Q: What does DFT (r2SCAN) give for monoclinic Ca2TaO3 (space group C2/m) (remark: doubtful: a missing or small moment may come from starting with too little spin, or none)?
A: The near-Fermi-level density of states (DOS, window half-width ≈ 0.4 eV) is 0.209 states/eV per atom.

Q: What does DFT (LDA) give for Rb2CsKAg4Te4 (space group C2/m)?
A: The enthalpy of formation is -0.62 eV/atom.

Q: What does rVV10 give for O1-nickel(IV) oxide ([1-100], [0001] shear strain component = +3.6%) (remark: doubtful: it relaxed to a cell whose proportions differ from the given one's by over 8%; without LO-TO splitting)?
A: The highest-frequency Γ mode without LO–TO splitting is 617 cm-1.

Q: What does DFT (PBEsol) give for monoclinic ordered PbSnSeTe0.5S0.5 (space group Cm)?
A: The bulk modulus B0 is 53 GPa.

Task: estimate the HSE06+D3(BJ) result for monoclinic HfSnS3Se (space group Pm).
Answer: calculated lowest direct bandgap 1.507 eV

Task: estimate the GW (G₀W₀@r2SCAN) result for orthorhombic lead titanium oxide (space group Imma).
Answer: calculated electronic band gap 2.17 eV

Task: estimate the CAM-B3LYP+SOC result for monoclinic LaSc5O9 (space group Cm).
Answer: calculated lowest direct bandgap 8.200 eV

Q: What does PET-OMat-S+D3(BJ) (machine-learned potential) give for rhombohedral SrMgAsI (space group R-3m)?
A: The elastic stiffness c44 is 10.67 GPa and the ν_VRH is 0.257.

Task: estimate the BEEF-vdW result for Y6Pd2LiAg3 (space group I4mm).
Answer: volume per atom 23.7 Å³/atom

Q: What does DFT (r2SCAN) give for orthorhombic BaYAgS2Te (space group Cmcm)?
A: The Γ-point frequency of the computational cell's topmost phonon branch is 263.3 cm-1.

Q: What does PET-MAD-S 1.6+D3(BJ) (machine-learned potential) give for monoclinic In4AlGaP2As4 (space group Cm) ((001) in-plane biaxial strain of -1.5%) (remark: without LO-TO splitting)?
A: The highest-frequency Γ mode without LO–TO splitting is 372 cm-1.

Task: estimate the DFT (r2SCAN) result for rhombohedral ordered Cd0.4Mg0.6S0.4Te0.6 (space group R3m).
Answer: calculated electronic band gap 1.09 eV